Computed values

According to r2SCAN+rVV10, the reaction O-H* + (O)2Zr(C5H5)(NMe2)* → (O)3Zr(C5H5)* + HNMe2 (later ligand exchange; following O-H* + ZrCp(NMe2)3 → O-Zr(C5H5)(NMe2)2* + HNMe2 and then O-H* + O-Zr(C5H5)(NMe2)2* → (O)2Zr(C5H5)(NMe2)* + HNMe2; the grafted Zr is bonded to three O of the surface) on hydroxylated α-Al$_{2}$O$_{3}$(0001) surface bearing 15.3 bridging OH per nm² (1.37 nm² cell) (remark: the proton has already passed before the step; the saddle may be that of another motion; the starting fragment isn't quite the equation's; charges from the smooth valence density) has an AIM charge of the reacting Zr atom in the transition structure of 2.44 e and an AIM charge of the reacting N atom in the transition structure of -1.16 e.